crystal, symmetry, case, functional, remark, result
clean AlN(11-20), -, "reaction Zn (adatom) + Al (top layer) → Zn (top layer) + Al (adatom) (incorporation of an adatom), 1.07 nm² cell", r2SCAN+rVV10, not checked against measurements, incorporation energy (negative if favorable) 1.93 eV
"layered hexagonal phase of AlN with a scandium cation fraction of 41.7%, constrained to stay flat", -, "Al28Sc20N48 SQS supercell, one configuration, coherent with wurtzite (0001) at -3% biaxial strain", PBEsol, not checked against measurements, total energy difference with respect to the wurtzite-phase film 336.2 meV per formula unit
"bare (001) face of tetragonal-phase SrTiO3, terminated by a TiO2 plane", -, "etch step *Ti + *OH + HCl(g) → *Ti-Cl + H2O(g) (HCl turning OH into H2O, with its Cl going to Ti; once the site has reacted with 1 HCl), periodic surface cell, 1.21 nm² in area", ωB97M-V//r2SCAN+rVV10, not checked against measurements; a barrierless path may exist; a better way to the gas may need less; the barrier may be largely the molecule's release from another site, "effective activation energy E_a,eff (largest uphill climb from any state to a later one, desorption included) 1.36 eV"
elementary step SiH2OC(CH3)(CHC(CH3)(O))(ads) → acac(ads) + SiH2(ads) on the Cu(111) surface, -, acac: acetylacetonate, harmonic transition-state theory on rev-vdW-DF2, this method missed its lab check on barriers, "log10(k_1/s⁻¹), forward step, T = 200 °C 4.1; log10(k_1/s⁻¹), forward step, T = 300 °C 5.5; log10(k_1/s⁻¹), forward step, T = 400 °C 6.5; log10 of the reverse rate constant in s⁻¹ at 300 °C, per site at unit coverages 11.0"
"WCl5 adsorbed at the fluorinated (0001) face of α-Al2O3, 15.3 bridging F per square nanometre", -, "intact molecule, surface coverage 0.73 nm^-2", r2SCAN+rVV10, -, "Q_Bader(adsorbate), net 0.03 e; vacuum level shift upon adsorption 0.12 eV; absolute Hirshfeld spin moment of the adsorbate 1.00 μ_B"
amorphous InGaZnO_x (In/Ga/Zn molar ratio 1/3/2), -, "O atom (bonded to 2 Ga and 1 Zn; 2.89 Å from the defect) at an O vacancy holding one H (charge -1; as H on metal; the missing O was bonded to 3 Ga; nearest metals Ga at 1.4 Å, In at 2.1 Å, Zn at 2.4 Å, Ga at 3.3 Å and Ga at 3.4 Å)", r2SCAN, "such values missed their lab check; a learned potential made the glass; metals trap two of the electrons, and in HSE06 such forms are almost never as stable as charge +1", ¹⁷O NMR quadrupolar coupling parameter C_Q 5.14 MHz; asymmetry parameter η of the electric field gradient tensor 0.48
splitting of chemisorbed SiCl3I into adsorbed SiCl3 and an iodine adatom on Si-terminated C54-type TiSi2(111), -, -, RPBE//rev-vdW-DF2, -, E_TS − E(gas-phase reactant) 0.70 eV
(101)-oriented alpha-cristobalite SiO2 with 4.9 Q3 Si-OH surface sites per nm², -, "band of the C-C stretch of CH bonded to two C and Hf (mixed with the skeletal bend at HfH bonded to five C, N and O; the lower in wavenumber of 2 such; one mode per cell) at the reacting site after the step O-Hf(C5H5)(NMe2)2* → O-HfH(C5H5)(NMe2)* + MeN=CH2 (earlier: HfCp(NMe2)3 binds at O-H and loses NMe2 as HNMe2), computational cell 1.6 nm² in area", r2SCAN+rVV10, the product may have lower forms, mean internuclear distance r of the bonds taking part in the stretch 1.416 Å; bond-parallel Cartesian force constant k_∥ between the two bonded atoms 29.0 eV/Å²; participation of the named motion in the band 60 %
gas-phase dissociation N2 → N + N, -, parent molecule: nitrogen, CCSD(T)//ωB97X-D3(BJ), not checked against measurements, energy required to break the bond at T = 0 K 9.56 eV
Nb4N3, "I4/mmm, No. 139", "Al solute, Δμ_i ≤ 0 and vacancy E_f ≥ 0 as the only bounds on the rich limits, no limits from other compounds", optB86b-vdW on r2SCAN geometries, not checked against measurements, "activation energy for interstitial diffusion at equilibrium under Nb-rich conditions, referenced to the most stable site 6.93 eV; activation energy for interstitial diffusion at equilibrium under N-rich conditions, referenced to the most stable site 8.94 eV"
amorphous In-Ga-Zn oxide (In:Ga:Zn = 1:2:1), -, "O atom (bonded to 1 Ga and 2 Zn; 3.42 Å from the defect) at an O vacancy holding two H (charge +2; as one H on metal and a hydroxyl; the missing O was bonded to 1 Ga and 3 Zn; nearest metals Zn at 1.8 Å, Zn at 1.9 Å, Zn at 2.1 Å, Ga at 2.4 Å and In at 3.4 Å)", LAK on r2SCAN geometries, "such values missed their lab check; a learned potential made the glass; the sign means little, as η is near 1", ¹⁷O NMR quadrupolar coupling parameter C_Q 2.85 MHz
the gas-phase silylation TaF5 + Si2Cl6 → Ta(SiCl3)F4 + SiCl3F, -, -, PBE0-D3(BJ)//ωB97X-D3(BJ), not checked against measurements, reaction enthalpy ΔH_r (298 K) 40.7 kJ/mol
monoclinic ZrO2 (P21/c), -, "in-plane lattice fixed to the polar phase's (011) plane at -3% biaxial strain, most stable orientation of this phase", r2SCAN+rVV10, -, mean q_B(Zr) 2.69 e; mean q_B(O) -1.34 e
non-crystalline In2O3, -, "In atom (bonded to 5 O at 2.05 to 2.34 Å), defect-free, melt-quenched sample 2", HSE06 on r2SCAN geometries, "such values missed their lab check, which had only other elements; a learned potential made the glass", C_Q(¹¹⁵In) -297 MHz
gas-phase dissociative electron attachment e⁻ + SnMe2(OMe) → SnMe(OMe)⁻ + CH3, -, -, ωB97M-V//ωB97X-D3(BJ), not checked against measurements, thermodynamic threshold (T = 0 K) 0.59 eV
Si(001)-2×1 with adsorbed H on all spectator sites, -, "band of the Ge-O stretch of OH bonded to Ge (one mode per cell) at the reacting site after the step H2O(g) → OH* + H* (at the two atoms of one dimer (bare Ge and bare Ge)), computational cell 2.4 nm² in area", r2SCAN+rVV10, "not checked against measurements; this method's intensities are noisy on Si and Ge, and weak ones by twofold or more; the product may have lower forms", IR intensity per cell with the field normal to the surface 27 km/mol